With PBE, we obtain for the (100) surface of AgCuNiSn (Pmn21) (4.5 Å film) an electron work function of 4.26 eV.